DFT results

With r2SCAN, we obtain for Sc at the Σ11 (113)[1-10] symmetric tilt grain boundary in fcc Rh (substituting on the most open Rh site, one solute atom per 0.84 nm²) (remark: this method missed its lab check) a segregation energy from a substitutional site in bulk Rh (negative if bound) of -0.24 eV.
With PBE0-D3(BJ)//ωB97X-D3(BJ), we obtain for the gas-phase dissociative ionization e⁻ + HfCl(OEt) → HfCl⁺ + OEt + 2 e⁻ (remark: not checked against measurements; the spin-orbit correction may lower a closed shell slightly too much; a structure keeps a stray imaginary mode) a thermochemical threshold energy at 0 K of 12.07 eV.
With B2GP-PLYP-D3(BJ)//ωB97X-D3(BJ), we obtain for the gas-phase ion-pair formation e⁻ + HfMe → Hf⁺ + CH3⁻ + e⁻ (remark: not checked against measurements; an atom's spin-orbit lowering may be too small) a thermochemical threshold energy at 0 K of 9.47 eV.
Calculations on gaseous SiEt2Cl2 (name: dichlorodiethylsilane) with r2SCAN-D4//ωB97X-D3(BJ) (remark: not checked against measurements) yield a vertical ionization energy of 9.68 eV and an adiabatic ionization energy of 9.21 eV.
Calculations on one Sn atom on free-standing pristine monolayer 1T-TiS2 (where it lands) with r2SCAN+rVV10 (remark: this method missed its lab check) yield a distance from the sheet's mid-plane of 3.17 Å.
Calculations on the reaction pyrrole → NC4H4* + H* (by N-H scission, opening one of the surface's Si-O bonds) on a-SiO2 slab with 4.1 surface OH per nm² (1.45 nm² cell) with r2SCAN+rVV10 (remark: this method missed its lab check on barriers; one patch of a glass that a learned potential made; the slab has a lower form) yield a transition-state energy (relative to the separated reactants) of 1.30 eV.
Calculations on the Si–O bond-breaking reaction with two HF in aqueous etching of SiO2, modeled by the Si(OH)3-OSi(OH)3 cluster (3 further explicit waters, etchant at 1 mol/L, its parts already together, associative path) with ωB97M-V/C-PCM//B3LYP-D4 (remark: this method missed its lab check; the change with temperature is unreliable) yield a log10 of the Eyring rate per bond in s⁻¹ (80 °C, 1 mol/L of preassociated etchant) of 2.5.
With RPBE, we obtain for Cl at the Cu/rock-salt TaN coincidence interface (Cu(111) ∥ TaN(111), Ta-terminated) (one solute atom per 0.72 nm², matched at 13:9 surface cells, rotated by 13.9°, TaN strained by -2.3% and -2.3%) (remark: not checked against measurements; an idealized interface, with no sites tried inside the TaN; the partner has distorted) a segregation energy from a substitutional site in bulk Cu (negative if bound) (most stable site) of -0.44 eV.
Calculations on CH2 bound to hydroxylated monoclinic HfO2(-111), areal OH densities: terminal 2.3/nm², bridging 2.3/nm² (coverage 0.76 per nm², intact) with ωB97M-V//r2SCAN+rVV10 (remark: not checked against measurements; at best metastable, as a reacted form is lower in r2SCAN+rVV10; a bond of the surface opens) yield an adsorption energy (negative if bound) of -2.91 eV.
With PBEsol, we obtain for PbSnO3 in the hexagonal 4H structure (stress-free) (remark: not checked against measurements; the 4H hexagonal cell's phonons weren't tested) an energy relative to the perovskite phase of 248.6 meV per formula unit.
Calculations on CH3O adsorbed on Mo(110) (1.12 nm² cell) with r2SCAN+rVV10//rev-vdW-DF2 yield a mean formation energy per adsorbate (0.9 per nm², against CH4(g), H2O(g) and H2(g)) of -0.57 eV, a mean formation energy per adsorbate (3.6 per nm², against CH4(g), H2O(g) and H2(g)) of -0.57 eV, a mean formation energy per adsorbate (5.3 per nm², against CH4(g), H2O(g) and H2(g)) of -0.48 eV, a mean formation energy per adsorbate (7.1 per nm², against CH4(g), H2O(g) and H2(g)) of -0.33 eV, a mean formation energy per adsorbate (8.9 per nm², against CH4(g), H2O(g) and H2(g)) of -0.19 eV and a mean formation energy per adsorbate (10.7 per nm², against CH4(g), H2O(g) and H2(g)) of 0.04 eV.
With r2SCAN, we obtain for an O atom (bonded to 2 In and 1 Ga; 2.83 Å from the defect) at an O vacancy holding one H (charge +1; as H on metal; the missing O was bonded to 2 In, 1 Ga and 1 Zn; nearest metals Ga at 1.9 Å, In at 2.4 Å, In at 2.5 Å, Zn at 2.6 Å and In at 3.4 Å) in amorphous indium gallium zinc oxide with an atomic ratio of In:Ga:Zn = 3:1:1 (remark: such values missed their lab check; a learned potential made the glass) a quadrupole coupling C_Q of ¹⁷O of 3.70 MHz and a field-gradient asymmetry η of 0.69.